Calculated properties

| Crystal | Space group | Functional | Energy of formation [eV per atom] |
|---|---|---|---|
| V3Cr2B6 | Cmmm | r2SCAN | -0.7 |
| Pb2ZrTiO6 | P4mm | r2SCAN | -2.6 |
| Co2Sc2O3Se2 | Immm | r2SCAN | -2.0 |
| LiNdCu2P2 | P-3m1 | r2SCAN | -0.9 |